Computed values

When the SiF3-NHSiH3 + H2O reaction in aqueous solution (H2PO4⁻-assisted Si–N cleavage, silicon nitride cluster model) (plus 3 explicit H2O, etchant conc. 1 M, proceeding associatively) is calculated with PBE0-D3(BJ)/SMD//B3LYP-D4 (remark: this method missed its lab check), the Int3 adduct free energy vs. free reactants (25 °C) is -27.2 kJ/mol, the ΔG for forming the fourth intermediate, an adduct, from the isolated reactants at 25 °C is -36.7 kJ/mol, the ΔG(TS5, Si-O breaking) at 25 °C relative to separated reactants is 6.8 kJ/mol, the Gibbs free energy of the fifth intermediate (adduct) relative to the separated reactants at 25 °C is -17.7 kJ/mol, the Gibbs energy of the sixth transition state relative to the separated reactants (Si-O forms, 25 °C) is 3.8 kJ/mol and the free energy of the sixth intermediate, an adduct, with respect to the isolated reactants at 25 °C is -21.5 kJ/mol.